Simulation summary

an O vacancy near the interface of Al2O3 on Al0.25Ga0.75N(0001), 1.1 Å into the amorphous Al2O3 from interface 1, the Ga face, (0001), of Al0.25Ga0.75N against Al2O3, total charge +1, reaction: H in the O vacancy → the vacancy + H on a nearby anion by HISS (remark: one path at one site in one model; the products have a lower arrangement; no saddle lies above both ends; not checked against measurements) -> back-reaction barrier, Eb,rev 0.00 eV
β-Si3N4(0001) with 6.0 NH2 and 6.0 NH per nm², etch step (*N)2(*NH)SiF + PF5(g) → (*N)2SiF2···*NH(PF4) (PF5 adding across the Si-N back bond (to *NH)), 1.50 nm² cell by HSE06-D3(BJ)//r2SCAN+rVV10 with a ωB97M-V cluster correction (remark: r2SCAN+rVV10 missed its lab check on barriers; a higher saddle may lie on the way; other bonds change too; the saddle covers only a later part of the step; the saddle covers only part of the step) -> back-reaction barrier 0.11 eV
oxygen atom at a regular site near the amorphous HfO2/amorphous In3GaZn2O8 interface, 2.1 Å into the amorphous HfO2 from interface 2, total charge +1, reaction: O-H → H on another O, sought towards the channel's middle by DFT-HSE06 (remark: one path at one site in one model; not checked against measurements) -> back-reaction barrier, Eb,rev 0.49 eV
fluorine-passivated wurtzite ZnO(10-10) with 11.9 fluorine atoms per nm², ligand transfer F* + Si(CH3)3(NMe2) → NMe2* + SiF(CH3)3, which hands NMe2 to a top Zn atom (originally bonded to 4 F and 1 O), 1.34 nm² supercell by RPBE//r2SCAN+rVV10 (remark: r2SCAN+rVV10 missed its lab check on barriers; a higher saddle may lie on the way; a spin crossing wasn't calculated; its electronic state is in doubt; the barrier may be largely the molecule's release from another site; the path was followed in a higher electronic state; the surface is metastable, as it has a lower form) -> backward barrier from the adsorbed product state 0.84 eV
model 2 of the a-SiO2/a-InGaZnO4 interface with a nearby oxygen vacancy, 1.8 Å into the amorphous SiO2 from interface 1, total charge 0, reaction: Si-Si + HF → Si-F + H-Si by HISS (remark: one path at one site in one model; may include a change elsewhere in the stack; not checked against measurements) -> back-reaction barrier, Eb,rev 4.25 eV
oxygen atom at a regular site near the amorphous HfO2/amorphous InGaZnO4 interface, 1.4 Å into the amorphous InGaZnO4 from interface 1, total charge +1, reaction: O-H → H on another O, sought towards the channel's middle by HISS (remark: one path at one site in one model; the products have a lower arrangement; not checked against measurements) -> back-reaction barrier, Eb,rev 0.26 eV, ΔE = E_final − E_initial 0.25 eV
(0001)-oriented α-Al2O3 with a hydroxylated surface, 15.3 bridge-bonded OH per nm², reaction O-H* + W(NtBu)2(NMe2)2 → O-W(NtBu)2(NMe2)* + HNMe2 (first ligand exchange), 1.37 nm² supercell by HSE06-D3(BJ)//r2SCAN+rVV10 (remark: r2SCAN+rVV10 missed its lab check on barriers; a lower path may exist; other bonds change too) -> backward barrier from the adsorbed products 0.48 eV
an O dangling bond (backed by one Si) near the interface of SiO2 on the polar faces of 4H-SiC, 3.3 Å into the amorphous SiO2 from interface 1, the Si face, (0001), of 4H-SiC against SiO2, total charge 0, reaction: O-H → bare O + H on a nearby anion by DFT-HSE06 (remark: one path at one site in one model; the products have a lower arrangement; not checked against measurements) -> back-reaction barrier, Eb,rev 0.03 eV, ΔE = E_final − E_initial 2.60 eV
bare bixbyite In2O3(111), ligand transfer O* + BBr3 → O-BBr2* + Br*, which hands Br to a top In atom (originally bonded to 5 O), 1.78 nm² cell by r2SCAN+rVV10 (remark: not checked against measurements; a higher saddle may lie on the way; the barrier may be largely the molecule's release from another site; the ligand ends on another atom; the saddle covers only a later part of the step; the saddle covers only part of the step) -> transition-state energy relative to the final state, ETS − EFS 0.02 eV
Si DB (SiO2≡Si•) near the SiO2/strained Si0.75Ge0.25(110) interface (Si0.75Ge0.25 lattice-matched to Si), 1.4 Å into the amorphous SiO2 from interface 1, total charge 0, reaction: Si-H + HF → Si-F + H2 by RPBE (remark: one path at one site in one model; the products have a lower arrangement; not checked against measurements) -> back-reaction barrier, Eb,rev 1.82 eV, ΔE = E_final − E_initial -0.34 eV
Si3≡Si• dangling bond near the HfSiO4/Si(001) interface, 0.6 Å into the Si from interface 1, the upper (001) face of Si against HfSiO4, total charge 0, reaction: Si• + H2 → Si-H + H by HISS (remark: one path at one site in one model; the released atom ends up bonded, not free; the products have a lower arrangement; the same calculation in HSE06 missed its lab check) -> back-reaction barrier, Eb,rev 0.11 eV, ΔE = E_final − E_initial 0.97 eV
a Si dangling bond (backed by two Si and one O) near the interface of HfO2 on Si(001), 0.6 Å into the Si from interface 2, the lower (001) face of Si against HfO2, total charge +1, reaction: Si-H → bare Si + H in a nearby bond by DFT-r2SCAN (remark: one path at one site in one model; the same calculation in HSE06 missed its lab check) -> back-reaction barrier, Eb,rev 0.52 eV
an N vacancy near the interface of Si3N4 on the polar faces of GaN, 1.4 Å into the amorphous Si3N4 from interface 2, the N face, (000-1), of GaN against Si3N4, total charge +1, reaction: the N vacancy + H2 → 2 H on its cations by DFT-r2SCAN (remark: one path at one site in one model; the bonds that change differ from those named; not checked against measurements) -> back-reaction barrier, Eb,rev 1.14 eV
two-Si-backed N dangling-bond trap near the Si3N4-on-Si(001) interface, 1.6 Å into the amorphous Si3N4 from interface 1, total charge +1, reaction: N-H + H in a bond of the channel → bare N + H2 by DFT-HSE06 (remark: one path at one site in one model; the atom ends bonded to another, not bare; not checked against measurements) -> back-reaction barrier, Eb,rev 1.27 eV, ΔE = E_final − E_initial 1.34 eV
bare beta-Ga2O3(010), ligand transfer O* + SiF4 → O-SiF3* + F*, which hands F to a top Ga atom (originally bonded to 3 O), 1.37 nm² supercell by ωB97M-V//r2SCAN+rVV10 (remark: not checked against measurements; a higher saddle may lie on the way; the saddle covers only a later part of the step; the saddle covers only part of the step; the surface is metastable, as it has a lower form) -> transition-state energy relative to the final state, ETS − EFS 0.25 eV
oxygen atom at a regular site near the amorphous Al2O3/amorphous InGaZnO4 interface, 2.4 Å into the amorphous InGaZnO4 from interface 1, total charge +1, reaction: O-H → H on another O, sought towards the channel's middle by HISS (remark: one path at one site in one model; may include a change elsewhere in the stack; the products have a lower arrangement; not checked against measurements) -> back-reaction barrier, Eb,rev 0.29 eV, ΔE = E_final − E_initial -0.03 eV